{"formula": "Bi2SeS2", "sg": "Pnma", "xc": "vdW-DF-cx", "calculated density [g/cm^3]": 7.35, "signed distance to the hull of all other phases (positive above) [meV atom⁻¹]": 6}
{"formula": "LiGaTe2", "sg": "P41212", "xc": "r2SCAN+rVV10", "calculated density [g/cm^3]": 4.48, "signed distance to the hull of all other phases (positive above) [meV atom⁻¹]": 54, "E_coh per atom [eV/atom]": 3.08}
{"formula": "eta-Fe5Si3", "xc": "r2SCAN", "calculated density [g/cm^3]": 6.61, "signed distance to the hull of all other phases (positive above) [meV atom⁻¹]": -2, "E_coh per atom [eV/atom]": 4.91, "density of states at the Fermi level [per eV per atom]": 0.56, "experimental value": "density = 6.55 g/cm³ (hexagonal)"}
{"formula": "Ga4Si3P3N13", "sg": "P-43n", "xc": "PBEsol", "calculated density [g/cm^3]": 4.09, "signed distance to the hull of all other phases (positive above) [meV atom⁻¹]": -19}
{"formula": "Ag3NbTe4", "sg": "P-43m", "xc": "r2SCAN+rVV10", "calculated density [g/cm^3]": 6.04, "signed distance to the hull of all other phases (positive above) [meV atom⁻¹]": 5, "E_coh per atom [eV/atom]": 3.52}
{"formula": "Sn3I4Br2", "sg": "Fdd2", "xc": "r2SCAN+rVV10", "calculated density [g/cm^3]": 4.79, "signed distance to the hull of all other phases (positive above) [meV atom⁻¹]": 44, "E_coh per atom [eV/atom]": 2.72}
{"formula": "FeAsO4", "sg": "P3121", "xc": "r2SCAN+rVV10", "calculated density [g/cm^3]": 3.82, "signed distance to the hull of all other phases (positive above) [meV atom⁻¹]": 57, "E_coh per atom [eV/atom]": 4.69, "experimental value": "FeAsO4 (monoclinic, P21/c): density = 4.32 g/cm³ (single crystal, specific gravity)"}
{"formula": "CeSmN2", "sg": "R-3m", "xc": "PBEsol", "calculated density [g/cm^3]": 8.47, "signed distance to the hull of all other phases (positive above) [meV atom⁻¹]": 9, "density of states at the Fermi level [per eV per atom]": 0.81}
{"formula": "KCa4Hg2TlC16", "sg": "P3m1", "xc": "r2SCAN+rVV10", "calculated density [g/cm^3]": 4.18, "signed distance to the hull of all other phases (positive above) [meV atom⁻¹]": 68, "E_coh per atom [eV/atom]": 5.83, "density of states at the Fermi level [per eV per atom]": 0.31}
{"formula": "delta-MoN", "sg": "P63mc", "case": "spin-paired calculation", "xc": "r2SCAN", "calculated density [g/cm^3]": 9.09, "E_coh per atom [eV/atom]": 5.72, "density of states at the Fermi level [per eV per atom]": 0.338, "experimental value": "MoN (hexagonal): density = 9.18 g/cm³ (theoretical (full) density)"}
{"formula": "SrB2Se4", "sg": "P21/c", "xc": "r2SCAN", "calculated density [g/cm^3]": 4.51, "signed distance to the hull of all other phases (positive above) [meV atom⁻¹]": 20, "E_coh per atom [eV/atom]": 4.28}
{"formula": "LiSn2Te3", "sg": "Immm", "xc": "r2SCAN+rVV10", "calculated density [g/cm^3]": 6.03, "signed distance to the hull of all other phases (positive above) [meV atom⁻¹]": 9, "E_coh per atom [eV/atom]": 3.16, "density of states at the Fermi level [per eV per atom]": 0.39}
{"formula": "Na2HfO3", "sg": "C2/m", "xc": "r2SCAN+rVV10", "calculated density [g/cm^3]": 6.25, "signed distance to the hull of all other phases (positive above) [meV atom⁻¹]": -101, "E_coh per atom [eV/atom]": 5.80}
{"formula": "Tb6Zr6N11", "sg": "C2/m", "xc": "r2SCAN", "calculated density [g/cm^3]": 8.53, "signed distance to the hull of all other phases (positive above) [meV atom⁻¹]": 24, "density of states at the Fermi level [per eV per atom]": 0.19}
{"formula": "Ti2PdPb", "sg": "P4/nmm", "xc": "r2SCAN", "calculated density [g/cm^3]": 8.42, "E_coh per atom [eV/atom]": 4.31, "density of states at the Fermi level [per eV per atom]": 0.817}
{"formula": "K4Co7O14", "sg": "R3", "xc": "r2SCAN+U+rVV10", "calculated density [g/cm^3]": 4.42, "signed distance to the hull of all other phases (positive above) [meV atom⁻¹]": 2}
{"formula": "Ca8(OH)14Te·H2O", "sg": "P1", "xc": "r2SCAN+rVV10", "calculated density [g/cm^3]": 2.47, "signed distance to the hull of all other phases (positive above) [meV atom⁻¹]": 37, "E_coh per atom [eV/atom]": 4.44}
{"formula": "Al3SbTe6", "sg": "P-31c", "xc": "r2SCAN+rVV10", "calculated density [g/cm^3]": 3.83, "signed distance to the hull of all other phases (positive above) [meV atom⁻¹]": 41, "E_coh per atom [eV/atom]": 3.29}
{"formula": "Dy3ThRu3", "sg": "R3m", "xc": "r2SCAN", "calculated density [g/cm^3]": 10.96, "signed distance to the hull of all other phases (positive above) [meV atom⁻¹]": -15, "density of states at the Fermi level [per eV per atom]": 0.43}
{"formula": "CuAuGa", "sg": "P-62m", "xc": "r2SCAN", "calculated density [g/cm^3]": 12.39, "signed distance to the hull of all other phases (positive above) [meV atom⁻¹]": 82, "E_coh per atom [eV/atom]": 3.46, "density of states at the Fermi level [per eV per atom]": 0.31}
{"formula": "Sr3Pd2B2ON2", "sg": "I4/mmm", "xc": "r2SCAN+rVV10", "calculated density [g/cm^3]": 5.91, "signed distance to the hull of all other phases (positive above) [meV atom⁻¹]": 20, "E_coh per atom [eV/atom]": 5.38, "density of states at the Fermi level [per eV per atom]": 0.04}
{"formula": "Co2GaGe", "sg": "Fm-3m", "xc": "r2SCAN", "calculated density [g/cm^3]": 9.17, "signed distance to the hull of all other phases (positive above) [meV atom⁻¹]": 87, "E_coh per atom [eV/atom]": 4.10, "density of states at the Fermi level [per eV per atom]": 0.31}
{"formula": "Hf2Ge", "sg": "I4/mcm", "xc": "r2SCAN", "calculated density [g/cm^3]": 12.39, "signed distance to the hull of all other phases (positive above) [meV atom⁻¹]": -55, "E_coh per atom [eV/atom]": 6.25, "density of states at the Fermi level [per eV per atom]": 0.37}
{"formula": "Na3AlTe3", "sg": "C2/m", "xc": "r2SCAN+rVV10", "calculated density [g/cm^3]": 3.40, "E_coh per atom [eV/atom]": 3.03}
{"formula": "InNbTe2", "sg": "P-6m2", "xc": "r2SCAN+rVV10", "calculated density [g/cm^3]": 7.36, "signed distance to the hull of all other phases (positive above) [meV atom⁻¹]": 91, "E_coh per atom [eV/atom]": 4.00, "density of states at the Fermi level [per eV per atom]": 0.32}
{"formula": "AuGe7V16O48", "sg": "P1", "xc": "r2SCAN+U", "calculated density [g/cm^3]": 5.14, "signed distance to the hull of all other phases (positive above) [meV atom⁻¹]": 86}
{"formula": "ordered Ge0.5Si0.5O2", "sg": "P3121", "xc": "r2SCAN+rVV10", "calculated density [g/cm^3]": 3.59, "signed distance to the hull of all other phases (positive above) [meV atom⁻¹]": 62, "E_coh per atom [eV/atom]": 5.80}
{"formula": "CoNi3Ge4", "sg": "Pm", "xc": "r2SCAN", "calculated density [g/cm^3]": 8.29, "signed distance to the hull of all other phases (positive above) [meV atom⁻¹]": 0, "E_coh per atom [eV/atom]": 4.50, "density of states at the Fermi level [per eV per atom]": 0.30}
{"formula": "CaTa2O6", "sg": "Pnma", "xc": "r2SCAN", "calculated density [g/cm^3]": 7.40, "signed distance to the hull of all other phases (positive above) [meV atom⁻¹]": -29, "E_coh per atom [eV/atom]": 7.15}
{"formula": "MgBe3Po2Te2", "sg": "P-4m2", "xc": "r2SCAN+rVV10", "calculated density [g/cm^3]": 5.73, "signed distance to the hull of all other phases (positive above) [meV atom⁻¹]": 47, "E_coh per atom [eV/atom]": 3.32}
{"formula": "Sc37Si30S7", "sg": "Amm2", "xc": "r2SCAN", "calculated density [g/cm^3]": 3.24, "signed distance to the hull of all other phases (positive above) [meV atom⁻¹]": 45, "E_coh per atom [eV/atom]": 5.25, "density of states at the Fermi level [per eV per atom]": 0.50}
{"formula": "Ti3NbVO11", "sg": "P21/m", "xc": "r2SCAN+rVV10", "calculated density [g/cm^3]": 4.15, "signed distance to the hull of all other phases (positive above) [meV atom⁻¹]": 66, "E_coh per atom [eV/atom]": 6.65}